crystal; functional; strain and steric energy penalty [eV per dimer]; ionisation energy [eV]
oxygen-bridged silicon dimer terminated by H₂N– (left) and –F (right) at a strain of +0.5%; DFT-PBE; -0.24; 4.93